First-principles data

formula, case, theory, remark, (+1/0) charge transition level above the VBM of amorphous ZrO2 [eV]
H-decorated O vacancy near the interface of amorphous ZrO2 on amorphous Al2O3, "0.6 Å deep in a-ZrO2, measured from interface 1", r²SCAN, one site in one model; the glass itself may hold the carrier; a nearby site is lower; a lower state of another sort isn't counted; the same calculation in HSE06 missed its lab check, 3.70